Computed values

When Sn2ZnTe3 (space group P-3m1, trigonal) is calculated with rSCAN (remark: doubtful), the DOS near EF (about ±0.2 eV) is 0.156 states/eV per atom. When ordered Zr0.8Ti0.2N (space group C2/m, monoclinic) (biaxial ε∥ = +3%, (001) plane) is calculated with DFT (PBEsol), the DOS near EF (about ±0.2 eV) is 0.390 states/eV per atom. We ran DFT (PBEsol) on V2Co3Cu3 (space group C2/m, monoclinic) (uniaxial [001] strain of -1.5%) and found that its DOS near EF (about ±0.2 eV) is 0.635 states/eV per atom and its E_strain is 1.374 meV atom⁻¹. When In2NSb (space group R-3m) is calculated with DFT (PBE), the DOS near EF (about ±0.2 eV) is 0.432 states/eV per atom and the ⟨vF⟩ is 6.896 10⁵ m/s. We ran LAK on InGa2AsSb2 (space group P3m1, trigonal) and found that its DOS near EF (about ±0.2 eV) is 0.044 states/eV per atom. We ran r2SCAN meta-GGA on Ta3Ag (space group P2/m) and found that its DOS near EF (about ±0.2 eV) is 0.865 states/eV per atom and its ⟨vF⟩ is 3.773 10⁵ m/s. We ran DFT (PBE) on potarite (PdHg) (space group P4/mmm, tetragonal) and found that its DOS near EF (about ±0.2 eV) is 0.282 states/eV per atom and its ⟨vF⟩ is 9.360 10⁵ m/s. When ordered PbGeSe1.5Te1.5 (space group Cm, monoclinic) (at the lattice parameters of Pb2Si2Se3Te3) is calculated with r2SCAN+rVV10, the DOS near EF (about ±0.2 eV) is 0.449 states/eV per atom. When V3As2Se3 (space group P-62m) is calculated with DFT (PBEsol), the DOS near EF (about ±0.2 eV) is 0.758 states/eV per atom, the spin polarization ratio near the Fermi energy is 40.64 % and the largest on-site spin moment is 0.976 μ_B. When C15 GdRh2 is calculated with DFT (PBEsol), the DOS near EF (about ±0.2 eV) is 0.563 states/eV per atom, the spin polarization ratio near the Fermi energy is 1.55 % and the largest on-site spin moment is 6.809 μ_B. We ran DFT-LDA on IrNiGe (space group P63/mmc, hexagonal) and found that its DOS near EF (about ±0.2 eV) is 0.513 states/eV per atom. When HfTiCN (space group R3m, rhombohedral) (at the lattice parameters of HfZrCN) is calculated with revPBE, the DOS near EF (about ±0.2 eV) is 0.329 states/eV per atom. We ran DFT (PBE) on BaSrFeBiSe6 (space group F-43m) (at 1.5 GPa) and found that its DOS near EF (about ±0.2 eV) is 0.855 states/eV per atom, its spin polarization ratio near the Fermi energy is -28.62 % and its largest on-site spin moment is 2.443 μ_B. We ran DFT (PBEsol) on ZrTiN2 (space group R-3m) and found that its DOS near EF (about ±0.2 eV) is 0.387 states/eV per atom, its ⟨vF⟩ is 6.879 10⁵ m/s and its E − E(C2/m) is -15.99 meV atom⁻¹. We ran DFT (PBE) on CaCu5-type LaCu5 (remark: doubtful) and found that its DOS near EF (about ±0.2 eV) is 0.665 states/eV per atom. We ran r2SCAN meta-GGA on ordered TiVSi1.5Ge0.5 (space group Pm, monoclinic) and found that its DOS near EF (about ±0.2 eV) is 0.632 states/eV per atom.